DFT results

We ran r2SCAN+rVV10 on Eu₂SeBr₂ (P3̄m1) and found that its magnetisation μ_0M is 1.02 T.
When Ni9Zn2Sn (P4/mmm) is calculated with r2SCAN meta-GGA, the ε″ (interband, 3 eV) is 8.6 and the ε″ (interband, 5 eV) is 7.6.
We ran r2SCAN meta-GGA on CaMnCoP₂ (I4̄m2) and found that its resistivity–mean free path product along the worst axis is 26.1 ×10⁻¹⁶ Ω m² and its spin polarisation of the current is 82 %.
When C₁₈H₁₄N₂O₄S (P1̄) is calculated with r2SCAN+rVV10, the NN H–O separation is 1.05 Å, the NN C–H separation is 1.08 Å, the NN C–O separation is 1.22 Å, the NN C–N separation is 1.34 Å, the smallest carbon–carbon separation d_min is 1.38 Å and the NN C–S separation is 1.75 Å.
We ran r2SCAN meta-GGA on NaCuNpSe₃ (Cmcm) and found that its average volume per atom is 24 Å3/atom.
We ran r2SCAN meta-GGA on SrGaSiH (P3m1) and found that its Ga quadrupolar coupling constant C_Q (absolute value) is 26.5 MHz, its Ga NQR frequency ν_NQR (highest line) is 13.3 MHz, its electric field gradient V_zz at Si is -3.18 ×10²¹ V/m², its (V_xx − V_yy)/V_zz at the Si site is 0.00, its electric field gradient V_zz at H is 0.33 ×10²¹ V/m² and its (V_xx − V_yy)/V_zz at the H site is 0.00.
When Ba₃Pu₂O₇ (C2/m) is calculated with r2SCAN+U, the average volume per atom is 18 Å3/atom.
We ran r2SCAN+rVV10 on Tl₃USe₃ (P2₁/m) and found that its on-site magnetic moment m_U is 2.51 Bohr magnetons.